## Ti4VSiB2 (space group I4/mcm)
r²SCAN results
energy of formation: -0.71 eV/atom